Calculated properties

trigonal tungsten molybdenum nitride (WMo₅N₃) (space group P3m1) by GGA-PBEsol → volume 12 Å³/atom
orthorhombic intermetallic Cr₂Mn (space group Cmcm), (010) in-plane biaxial strain of +1.6%, no out-of-plane cell relaxation by CHGNet 0.3.0 (machine-learned potential) → energy relative to the unstrained cell 6.107 meV/atom, mean in-plane stress, positive in tension 4.958 GPa